* Ir in Fm-3m, solute Si on the (111) surface, unreconstructed, with the B step (close-packed, with a triangular microfacet), on the vicinal (332) surface with terraces 12.5 Å wide, one Si per 8.1 Å of step, with Si attached to the step as an adatom: DFT (PBEsol) Δz above the unrelaxed step-edge atoms -0.31 Å, lateral offset from the unrelaxed step edge toward the lower terrace 2.07 Å, d_min(Si-Ir) 2.36 Å